Calculated properties

Compound  Space group  System  Functional  Result
bixbyite indium oxide  -  zinc replacing indium  the study of a defect (r2SCAN, along one configuration coordinate)  FWHM of the defect emission band at 300 K 0.53 eV; Huang-Rhys factor of the defect 11.7
Ge3F8  P2_1/c  vanadium replacing germanium  the study of a defect in HSE06 (with r2SCAN+rVV10's lattice and size correction)  HSE06 donor ionization energy 5.34 eV; acceptor transition level of the defect above the valence band maximum (HSE06) 2.19 eV; depth of the deepest CTL from the closest band edge (HSE06 hybrid functional) 2.19 eV